| Crystal | Space group | Method | Result |
|---|---|---|---|
| MnBr2·4H2O | P21/c | HSE | computed energy gap 4.96 eV |
| Cs2 Dy1 Pu2 S6 | C2/m, monoclinic | r2SCAN+rVV10 | Pu site magnetic moment without 4f moments 4.38 μ_B |
| Ag1 La5 Si3 | P-62m, hexagonal | r²SCAN | mean atomic volume 28.0 Å3/atom |
| Ba3 C8 O16 Sr1 | P1, triclinic | r²SCAN | shear modulus μ 14.1 GPa; Young's modulus 38.1 GPa; Poisson ratio 0.36; crystal density 3.44 g/cc; bulk modulus (K) 42.4 GPa; universal elastic anisotropy (A_U) 4.5 |